Simulation summary

[G0W0 from r2SCAN (with r2SCAN's spin-orbit coupling added)] Ra2ZrTiO6 in Fm-3m: computed least direct gap by G0W0 with spin-orbit coupling = 4.03 eV, computed excess of the least direct gap over the band gap by G0W0 with spin-orbit coupling = 0.00 eV
[G0W0 from r2SCAN (with r2SCAN's spin-orbit coupling added)] ordered In₀.₇₅Al₀.₂₅P in #215: computed least direct gap by G0W0 with spin-orbit coupling = 2.10 eV, computed excess of the least direct gap over the band gap by G0W0 with spin-orbit coupling = 0.00 eV
[G0W0 from r2SCAN] Ca₂Mg₂CN₄ in #62: computed least direct gap by G0W0 with spin-orbit coupling = 2.71 eV, computed excess of the least direct gap over the band gap by G0W0 with spin-orbit coupling = 0.06 eV
[G0W0 from r2SCAN (with r2SCAN's spin-orbit coupling added)] MgCa₂Te₃ in #10: computed least direct gap by G0W0 with spin-orbit coupling = 3.20 eV, computed excess of the least direct gap over the band gap by G0W0 with spin-orbit coupling = 0.00 eV
[G0W0 from r2SCAN (with r2SCAN's spin-orbit coupling added)] Ca₂As₂O₇ in #74: computed least direct gap by G0W0 with spin-orbit coupling = 4.18 eV, computed excess of the least direct gap over the band gap by G0W0 with spin-orbit coupling = 0.32 eV
[G0W0 from r2SCAN] Al₄Co₂O₉ in #165: computed least direct gap by G0W0 with spin-orbit coupling = 3.06 eV